First-principles data

Q: What does r²SCAN+rVV10 give for Rb3Y2PaTe6 in C2/m?
A: The mean Bader basin volume (Rb) is 29.5 Å³, the mean Bader basin volume (Y) is 17.0 Å³, the mean Bader basin volume (Pa) is 24.6 Å³ and the mean Bader basin volume (Te) is 49.8 Å³.

Q: What does DFT (r2SCAN) give for RhRuTe4 in P21/c?
A: The mean Bader basin volume (Rh) is 18.0 Å³, the mean Bader basin volume (Ru) is 17.6 Å³ and the mean Bader basin volume (Te) is 24.9 Å³.

Task: estimate the DFT (r2SCAN) result for Hf2CuGa2 in C2/m.
Answer: mean Bader basin volume (Hf) 15.7 Å³, mean Bader basin volume (Cu) 15.6 Å³ and mean Bader basin volume (Ga) 18.8 Å³

Task: estimate the r²SCAN+U result for CaGe2VO6 in C2/c.
Answer: mean Bader basin volume (Ca) 11.8 Å³, mean Bader basin volume (Ge) 7.9 Å³, mean Bader basin volume (V) 9.9 Å³ and mean Bader basin volume (O) 14.0 Å³

Task: estimate the DFT (r2SCAN) result for YZrGa3 in Cmcm.
Answer: mean Bader basin volume (Y) 16.3 Å³, mean Bader basin volume (Zr) 17.3 Å³ and mean Bader basin volume (Ga) 22.3 Å³

Q: What does r²SCAN+rVV10 give for C4H9CuNO3 in P2_1/c?
A: The mean Bader basin volume (N) is 11.8 Å³, the mean Bader basin volume (H) is 5.6 Å³, the mean Bader basin volume (Cu) is 10.8 Å³, the mean Bader basin volume (C) is 7.2 Å³ and the mean Bader basin volume (O) is 14.9 Å³.

Task: estimate the r²SCAN+U result for Na2NiInF7 in Pnma.
Answer: mean Bader basin volume (Na) 8.4 Å³, mean Bader basin volume (Ni) 8.9 Å³, mean Bader basin volume (In) 11.0 Å³ and mean Bader basin volume (F) 14.7 Å³

Task: estimate the DFT (r2SCAN) result for Hf2NiRh5 in Pbam.
Answer: mean Bader basin volume (Hf) 11.7 Å³, mean Bader basin volume (Ni) 12.5 Å³ and mean Bader basin volume (Rh) 16.3 Å³

Task: estimate the DFT (r2SCAN) result for Sc4InSbO in Cmcm.
Answer: mean Bader basin volume (Sc) 12.6 Å³, mean Bader basin volume (In) 39.0 Å³, mean Bader basin volume (Sb) 39.5 Å³ and mean Bader basin volume (O) 12.4 Å³

Task: estimate the DFT (r2SCAN) result for ZrPd2Si2 in Cmc21.
Answer: mean Bader basin volume (Zr) 14.8 Å³, mean Bader basin volume (Pd) 17.9 Å³ and mean Bader basin volume (Si) 14.2 Å³

Task: estimate the DFT (r2SCAN) result for La2Ga3Ge in Pmm2.
Answer: mean Bader basin volume (La) 24.1 Å³, mean Bader basin volume (Ga) 22.4 Å³ and mean Bader basin volume (Ge) 25.5 Å³

Task: estimate the DFT (r2SCAN) result for La2Rh3Ir in R-3m.
Answer: mean Bader basin volume (La) 19.2 Å³, mean Bader basin volume (Rh) 17.9 Å³ and mean Bader basin volume (Ir) 20.3 Å³

Q: What does r²SCAN+rVV10 give for CaLa3Y2Te6 in C2/m?
A: The mean Bader basin volume (Ca) is 14.3 Å³, the mean Bader basin volume (La) is 24.9 Å³, the mean Bader basin volume (Y) is 17.5 Å³ and the mean Bader basin volume (Te) is 42.6 Å³.

Task: estimate the DFT (r2SCAN) result for ScZrN2 in P4/mmm.
Answer: mean Bader basin volume (Sc) 8.8 Å³, mean Bader basin volume (Zr) 11.2 Å³ and mean Bader basin volume (N) 13.3 Å³

Q: What does DFT (r2SCAN) give for SrCuScSe3 in P2_1/m?
A: The mean Bader basin volume (Sr) is 19.2 Å³, the mean Bader basin volume (Cu) is 13.5 Å³, the mean Bader basin volume (Sc) is 10.8 Å³ and the mean Bader basin volume (Se) is 32.6 Å³.

Task: estimate the DFT (r2SCAN) result for La3RuAl3Ge2 in P-62m.
Answer: mean Bader basin volume (La) 22.4 Å³, mean Bader basin volume (Ru) 30.3 Å³, mean Bader basin volume (Al) 15.4 Å³ and mean Bader basin volume (Ge) 29.6 Å³

Q: What does DFT (r2SCAN) give for CrZnAl2 in I-4m2?
A: The mean Bader basin volume (Cr) is 14.7 Å³, the mean Bader basin volume (Zn) is 17.0 Å³ and the mean Bader basin volume (Al) is 13.2 Å³.

Task: estimate the DFT (r2SCAN) result for Tl2P2S6 in Immm.
Answer: mean Bader basin volume (Tl) 30.4 Å³, mean Bader basin volume (P) 10.0 Å³ and mean Bader basin volume (S) 29.2 Å³

Q: What does DFT (r2SCAN) give for Fe4Rh2GaSi in P-4m2?
A: The mean Bader basin volume (Fe) is 10.8 Å³, the mean Bader basin volume (Rh) is 16.2 Å³, the mean Bader basin volume (Ga) is 11.7 Å³ and the mean Bader basin volume (Si) is 11.7 Å³.

Q: What does r²SCAN+U+rVV10 give for NiTeO4 in P2/m?
A: The mean Bader basin volume (Ni) is 9.2 Å³, the mean Bader basin volume (Te) is 9.2 Å³ and the mean Bader basin volume (O) is 13.2 Å³.

Q: What does DFT (r2SCAN) give for W2Ir3Ga in P4/mmm?
A: The mean Bader basin volume (W) is 13.0 Å³, the mean Bader basin volume (Ir) is 17.0 Å³ and the mean Bader basin volume (Ga) is 10.1 Å³.

Q: What does DFT (r2SCAN) give for Ca3Au in Cmcm?
A: The mean Bader basin volume (Ca) is 23.8 Å³ and the mean Bader basin volume (Au) is 60.7 Å³.

Task: estimate the DFT (r2SCAN) result for KLiTiS3 in C2/c.
Answer: mean Bader basin volume (K) 21.0 Å³, mean Bader basin volume (Li) 3.7 Å³, mean Bader basin volume (Ti) 9.6 Å³ and mean Bader basin volume (S) 32.8 Å³

Task: estimate the DFT (r2SCAN) result for AgZnAl4 in C2/m.
Answer: mean Bader basin volume (Ag) 19.9 Å³, mean Bader basin volume (Zn) 15.8 Å³ and mean Bader basin volume (Al) 15.0 Å³

Q: What does DFT (r2SCAN) give for Ca4Pd4Ge3 in C2/c?
A: The mean Bader basin volume (Ca) is 13.9 Å³, the mean Bader basin volume (Pd) is 24.9 Å³ and the mean Bader basin volume (Ge) is 23.4 Å³.

Q: What does DFT (r2SCAN) give for SrAc2H8 in Immm?
A: The mean Bader basin volume (Sr) is 18.7 Å³, the mean Bader basin volume (Ac) is 23.4 Å³ and the mean Bader basin volume (H) is 10.4 Å³.

Task: estimate the DFT (r2SCAN) result for Gd3Rh2Cd3 in P-62m.
Answer: mean Bader basin volume (Gd) 18.4 Å³, mean Bader basin volume (Rh) 24.9 Å³ and mean Bader basin volume (Cd) 26.1 Å³

Task: estimate the DFT (r2SCAN) result for NbW6Mo in P4/mmm.
Answer: mean Bader basin volume (Nb) 13.3 Å³, mean Bader basin volume (W) 16.8 Å³ and mean Bader basin volume (Mo) 14.8 Å³

Q: What does r²SCAN+rVV10 give for Ca3Mg2Cu2Sb4 in P-3m1?
A: The mean Bader basin volume (Ca) is 14.7 Å³, the mean Bader basin volume (Mg) is 7.2 Å³, the mean Bader basin volume (Cu) is 19.3 Å³ and the mean Bader basin volume (Sb) is 44.8 Å³.

Q: What does DFT (r2SCAN) give for Y5In3 in Cmmm?
A: The mean Bader basin volume (Y) is 20.7 Å³ and the mean Bader basin volume (In) is 41.0 Å³.

Task: estimate the DFT (r2SCAN) result for Mg2Ni3Si2 in Pmma.
Answer: mean Bader basin volume (Mg) 5.9 Å³, mean Bader basin volume (Ni) 15.5 Å³ and mean Bader basin volume (Si) 20.2 Å³

Q: What does r²SCAN+rVV10 give for Ba2MgAu3Bi4 in P-4m2?
A: The mean Bader basin volume (Ba) is 28.9 Å³, the mean Bader basin volume (Mg) is 8.2 Å³, the mean Bader basin volume (Au) is 29.1 Å³ and the mean Bader basin volume (Bi) is 34.1 Å³.